{"formula": "InCoF6", "sg": "R-3", "xc": "r²SCAN", "remark": "doubtful: the cells may differ in a second way, such as a distortion that only some of them made, so their differences needn't come from the stated change", "density of states within about 0.4 eV of the Fermi level [states/eV per atom]": 0.347}
{"formula": "NbRu3Si2", "sg": "P4/mmm", "case": "Ta_Nb defect, substituted fraction x = 1/4", "xc": "HSE", "density of states within about 0.4 eV of the Fermi level [states/eV per atom]": 0.381}
{"formula": "YAgIn5", "sg": "P4/mmm", "case": "Zn substituting for In (12-fold site), 1 in 20", "xc": "r²SCAN", "density of states within about 0.4 eV of the Fermi level [states/eV per atom]": 0.386}
{"formula": "WMoAl2", "sg": "P4mm", "case": "V_W^{0} defect, supercell size: 32 atoms", "xc": "DFT-LDA", "density of states within about 0.4 eV of the Fermi level [states/eV per atom]": 0.525}
{"formula": "Fe4RhPt", "sg": "F-43m", "xc": "r²SCAN", "density of states within about 0.4 eV of the Fermi level [states/eV per atom]": 0.575, "spin polarisation near the Fermi level [%]": -51.86, "largest spin moment on one atom [μB]": 2.926}
{"formula": "La2FeIr3P4", "sg": "P-4m2", "case": "Ru_Fe defect, substituted fraction x = 1/4", "xc": "r²SCAN", "density of states within about 0.4 eV of the Fermi level [states/eV per atom]": 0.431}
{"formula": "Pt2Se3Te", "sg": "P2/m", "case": "neutral Te vacancy, 24-atom cell", "xc": "r²SCAN", "density of states within about 0.4 eV of the Fermi level [states/eV per atom]": 0.302}
{"formula": "TiPtAu", "sg": "I4mm", "xc": "vdW-DF-cx", "density of states within about 0.4 eV of the Fermi level [states/eV per atom]": 0.475}
{"formula": "potassium copper trifluoride", "sg": "Pm-3m", "case": "Li_Cu defect, substituted fraction x = 1/7", "xc": "GGA-PBEsol", "density of states within about 0.4 eV of the Fermi level [states/eV per atom]": 0.315}
{"formula": "SrAuF4", "sg": "I4/mcm", "xc": "vdW-DF3-opt1", "density of states within about 0.4 eV of the Fermi level [states/eV per atom]": 0.443}
{"formula": "HfMoN2", "sg": "P-6m2", "case": "neutral N vacancy (next to 3 Hf and 3 Mo), 32-atom cell", "xc": "r²SCAN", "density of states within about 0.4 eV of the Fermi level [states/eV per atom]": 0.363}
{"formula": "Ruddlesden–Popper Sr3V2O7", "case": "Sc_Sr defect (9-fold site), substituted fraction x = 1/12", "xc": "r²SCAN", "density of states within about 0.4 eV of the Fermi level [states/eV per atom]": 0.218, "spin polarisation near the Fermi level [%]": 93.80, "net spin moment of the cell [μB]": 9, "largest spin moment on one atom [μB]": 1.028}
{"formula": "NbW3Se7Te", "sg": "P3m1", "xc": "HSE06+D3(BJ)", "density of states within about 0.4 eV of the Fermi level [states/eV per atom]": 0.221}
{"formula": "Ti2InN", "sg": "R-3m", "case": "Sn_In defect, substituted fraction x = 1/7", "xc": "HSE", "density of states within about 0.4 eV of the Fermi level [states/eV per atom]": 0.389}
{"formula": "SrPdPO5", "sg": "C2/c", "xc": "rMS-RPBEl", "density of states within about 0.4 eV of the Fermi level [states/eV per atom]": 0.460}
{"formula": "Sn3Ge8Si3", "sg": "P1", "case": "Pb substituting for Si (next to 4 Ge), 1 in 6", "xc": "r²SCAN", "density of states within about 0.4 eV of the Fermi level [states/eV per atom]": 0.060}
{"formula": "VCr2AlB4", "sg": "Pmmm", "case": "neutral N interstitial, 32-atom cell", "xc": "optPBE-vdW", "density of states within about 0.4 eV of the Fermi level [states/eV per atom]": 0.365}
{"formula": "LiSr3IrO6", "sg": "R-3c", "xc": "r²SCAN", "density of states within about 0.4 eV of the Fermi level [states/eV per atom]": 0.311, "spin polarisation near the Fermi level [%]": -94.35, "largest spin moment on one atom [μB]": 0.957}
{"formula": "CaAu2GaAl", "sg": "P4/nmm", "case": "neutral Ga vacancy, 30-atom cell", "xc": "r²SCAN", "density of states within about 0.4 eV of the Fermi level [states/eV per atom]": 0.414}
{"formula": "CuGa4Al", "sg": "I4/mcm", "case": "In_Ga defect, In doping level: 12.5%", "xc": "GGA-PBEsol", "density of states within about 0.4 eV of the Fermi level [states/eV per atom]": 0.317}
{"formula": "Pt5Pd2Zn", "sg": "C2/m", "xc": "AM05", "density of states within about 0.4 eV of the Fermi level [states/eV per atom]": 1.007}
{"formula": "W2Ir3Co3", "sg": "P-6m2", "xc": "OFR2", "density of states within about 0.4 eV of the Fermi level [states/eV per atom]": 0.650, "spin polarisation near the Fermi level [%]": 5.86, "largest spin moment on one atom [μB]": 0.765}
{"formula": "ScPdAg", "sg": "Cmcm", "case": "V_Sc^{0} defect, supercell size: 36 atoms", "xc": "HSE", "density of states within about 0.4 eV of the Fermi level [states/eV per atom]": 0.379}
{"formula": "PbSnTe2", "sg": "Pmma", "case": "Sn_Pb^{0} defect, supercell size: 32 atoms", "xc": "rMS-RPBEl", "density of states within about 0.4 eV of the Fermi level [states/eV per atom]": 0.186}
{"formula": "Mn2NiPd", "sg": "P4/mmm", "xc": "DFT-LDA", "density of states within about 0.4 eV of the Fermi level [states/eV per atom]": 0.821, "spin polarisation near the Fermi level [%]": -27.98, "largest spin moment on one atom [μB]": 3.442, "magnetocrystalline anisotropy (positive for an easy axis) [meV/atom]": -0.006, "magnetocrystalline anisotropy per volume (positive for an easy axis) [MJ/m³]": -0.072, "orbital moment of the most magnetic element [μB]": 0.025}
{"formula": "VTiCN", "sg": "R3m", "case": "O_N defect (next to 6 Ti), substituted fraction x = 1/8", "xc": "optPBE-vdW", "density of states within about 0.4 eV of the Fermi level [states/eV per atom]": 0.508}
{"formula": "PdAu2Ag5", "sg": "Pbam", "case": "Pd_Au^{0} defect, supercell size: 32 atoms", "xc": "GGA-PBEsol", "density of states within about 0.4 eV of the Fermi level [states/eV per atom]": 0.287}
{"formula": "Ba4SrSn3O12", "sg": "Im-3m", "case": "V_O^{0} defect (next to 1 Sn), supercell size: 40 atoms", "xc": "r²SCAN", "density of states within about 0.4 eV of the Fermi level [states/eV per atom]": 0.656}
{"formula": "IrCoPbO6", "sg": "P-31m", "xc": "r²SCAN", "remark": "doubtful", "density of states within about 0.4 eV of the Fermi level [states/eV per atom]": 0.608, "spin polarisation near the Fermi level [%]": -22.15}
{"formula": "La3Pt4Ge2Si2", "sg": "Immm", "xc": "GGA-PBEsol", "density of states within about 0.4 eV of the Fermi level [states/eV per atom]": 0.659}
{"formula": "TiW2NbO8", "sg": "Pmmm", "case": "V_W^{0} defect (site 1 of 2), supercell size: 36 atoms", "xc": "OFR2", "density of states within about 0.4 eV of the Fermi level [states/eV per atom]": 0.380}
{"formula": "LaAu10Ag2", "sg": "P-1", "case": "Pb_Ag defect, substituted fraction x = 1/4", "xc": "WC", "density of states within about 0.4 eV of the Fermi level [states/eV per atom]": 0.344}